DFT results

PBE+D3(BJ) gives TeSe11 (C2) (+2.4% biaxial strain in the (001) plane) an average volume per atom of 25.8 Å^3/atom.
r2SCAN meta-GGA gives Ni3In2Bi2 (C2/m, no. 12) an average volume per atom of 19.6 Å^3/atom.